DFT results

compound & case & theory & remark & gas-phase electronic contribution to ΔG‡ at 25 °C [kJ mol⁻¹] & implicit-solvent correction to the activation free energy at 25 °C [kJ mol⁻¹] & vibrational zero-point term in the activation Gibbs energy at T = 25 °C [kJ mol⁻¹] & thermal enthalpy contribution to ΔG‡ at 25 °C [kJ mol⁻¹] & entropic contribution (−TΔS‡) to the Gibbs free energy of activation at 25 °C [kJ mol⁻¹] \\
\hline
rupture of the Si–N linkage of the SiF2-NH moiety in a ring-shaped silicon nitride model cluster, SiF2NH(SiH2NH)3, by HF in water & 3 additional explicit water molecules, 1 M etchant, associative mechanism & ωB97M-V/SMD//B3LYP-D4 & this method missed its lab check; ωB97M-V's Si-N barriers are far below those from measured etch rates & 109.1 & -72.6 & -7.6 & -8.8 & 19.1 \\
breaking of the Ga-N bond in [Ga(OH)3-NH2]⁻ (a model cluster for GaN under alkaline conditions) by H3PO4 in aqueous solution & extra explicit waters: 3, etchant: 1 M, path: new group binds to the metal first & ωB97M-V/SMD//B3LYP-D4 & this method missed its lab check; the metal has fewer neighbors than in many solids, so may react far more easily than its film; the metal may hold too few waters; ωB97M-V's barriers on metals are below measured ones & -15.6 & 58.6 & -10.7 & 1.0 & -2.7 \\